DFT results

formula, space group, case, theory, V/N [Å^3/atom]
WC2, P6_422, -, GGA-PBE, 8.9
ordered Ta0.5Nb0.5MoAl6, Pmmm, (001)-plane biaxial strain: +3%, GGA-PBEsol, 15.9
LiAgTa2O6, R3, (0001)-plane biaxial strain: -1%, GGA-PBEsol, 11.3
TeSe, F-43m, -, SevenNet-0 (machine-learned potential), 37.9
Nb6WC2O5, P3m1, -, PET-OMAD-S (machine-learned potential), 11.8
ordered In0.5Ga0.5Se0.5Te0.5, P-6m2, +1.2% [11-20] uniaxial strain, PBE+D3(BJ), 29.8
Heusler MnFe2Al, -, -, GGA-PBEsol, 11.0
IrCu2, I4/mmm, (110)-plane biaxial strain: -1.5%, GGA-PBEsol, 12.2